Computed values

InO7ScSi2 (space group C2, No. 5), at 6 GPa | SevenNet-0 (machine-learned potential) | volume 11.7 Å³/atom
MoO9W2 (space group P-3m1, No. 164), +1.2% biaxial strain in the (11-20) plane | PBEsol | a-axis lattice constant 5.413 Å | cell parameter along the c axis 6.663 Å | mass density 6.032 g/cm³ | mean NN distance 1.888 Å | shortest O–X distance (X in the first shell) 1.879 Å | longest O bond length in the first coordination shell 1.962 Å
GeO8Si3 (space group C2, No. 5) | rigid-ion Morse (force field) | volume 14.5 Å³/atom
rubidium telluride (Rb2Te) (space group P63/mmc, No. 194), at 6 GPa | GW (G0W0 from LDA) | calculated lowest direct bandgap 3.382 eV
HfZrTi2Si8 (space group Amm2) | r2SCAN | formation energy -0.57 eV atom⁻¹
Al2NbNi (space group I-4m2, No. 119) | MACE-MPA-0 (machine-learned potential) | Voigt–Reuss–Hill shear modulus 34.69 GPa | E_VRH 96.50 GPa | elastic modulus C11 186.2 GPa | elastic modulus C12 181.4 GPa | elastic modulus C13 104.7 GPa | elastic modulus C33 190.8 GPa
HfO2 (space group I41/amd) | HSE06@PBE | calculated VBM–CBM gap 6.09 eV; vs experiment: HfO2 (phase not stated): band gap 6.0 eV (gate dielectric)
Ag (space group Fm-3m) | PBEsol | elastic modulus C44 53.59 GPa | Hill-averaged Poisson ratio 0.365 | aggregate compressional wave velocity V_P 3.920 km/s | polycrystalline transverse sound velocity 1.807 km/s | Debye temperature from elastic wave velocities 237.4 K; vs experiment: C44 43.7 GPa (single crystal), Poisson's ratio 0.367 (isotropic), longitudinal speed of sound 3.77 km/s (cubic, 0 K), transverse speed of sound 1.59 km/s (293 K, isotropic solid), Debye temperature 225 K (fcc)
Ni4HCl (space group P2/m) | PBEsol | density of states within about 0.2 eV of the Fermi energy 1.240 states/eV per atom | degree of spin polarisation around E_F -57.19 % | largest on-site spin moment 0.517 μ_B
CoPdSn4 (space group P4/mmm, No. 123) | RPBE | volume 22.4 Å³/atom
CdF6Sn (space group R-3, No. 148), +1.5% biaxial strain in the (0001) plane | PBE | ε(0) 5.7
AgSbCl4 (space group C2/m), +3% biaxial strain in the (100) plane | PBE+D3(BJ) | calculated lowest direct bandgap 1.513 eV